Simulation summary

We ran PBEsol on PbCdSTe in R3m (remark: doubtful) and found that its static dielectric constant κ is 14.7.
When LuVO4 in P2/c is calculated with PBEsol, the static dielectric constant κ is 19.8.
We ran PBEsol on wolframite indium tantalate in P2/c (-1% uniaxial strain along [010]) and found that its static dielectric constant κ is 18.1.
When Cs2KSc3Te6 in C2/m is calculated with r2SCAN, the static dielectric constant κ is 14.5.
When AcAgOSe in P4/nmm is calculated with r2SCAN+D3(BJ), the static dielectric constant κ is 18.2.
We ran r2SCAN on Tl₂NbIO₆ in R3m and found that its static dielectric constant κ is 19.6.
When NaLiCdO₂ in P3m1 (-3% biaxial strain in the (11-20) plane) is calculated with r2SCAN+D4, the static dielectric constant κ is 9.4.
We ran r2SCAN on BaLa₂ZnTe₅ in I4/mcm (remark: doubtful) and found that its static dielectric constant κ is 25.0.
When Na₃VO₄ (sodium orthovanadate) in I-42m is calculated with r2SCAN, the static dielectric constant κ is 5.0.
We ran PBEsol on KTlPb₂Cl₆ in R3 and found that its static dielectric constant κ is 16.6.
When Ca₂HgO₃ in R-3m is calculated with PBEsol, the static dielectric constant κ is 10.5.
When Ca₄AsS₂Cl in I4/mmm is calculated with PBEsol (remark: doubtful), the static dielectric constant κ is 13.2.